Computed values

[r2SCAN] Co3Ir (Pm-3m): average Bader volume of Co = 10.4 Å^3, average Bader volume of Ir = 17.1 Å^3
[r²SCAN+rVV10] rhombohedral CaPdSrZn (R3m): mean Bader charge on strontium atoms = 1.10 e, mean Bader charge on calcium atoms = 0.88 e, mean Bader charge on palladium atoms = -1.56 e, mean Bader charge on zinc atoms = -0.42 e
[HSE06] rhombohedral CaF6Li2Ni (R3): calculated direct band gap = 6.60 eV
[r²SCAN+rVV10] monoclinic Ce2LaNa3S6 (C2/m): electron DOS mass mde = 1.6 m_e, effective density of states in the conduction band at 300 K = 5.1e+19 cm^-3, energy separation to the next conduction band of the same spin = 0.05 eV, spin splitting between the conduction band edges = 0.13 eV, hole effective mass mp* = 44 m_e, valence-band density-of-states effective mass = 14 m_e